Computed values

Calculations on AuP2O6 in C2/c with DFT-r2SCAN yield a formation energy of -1.70 eV/atom.
With DFT-r2SCAN, we obtain for Sr2(BO3)Br in P-3m1 a formation energy of -2.97 eV/atom.
Calculations on MgMn2Pt3 in P4/mmm with DFT-r2SCAN yield a formation energy of -0.79 eV/atom.
Calculations on YRuRh2B in P4/mmm with DFT-r2SCAN yield a formation energy of -0.64 eV/atom.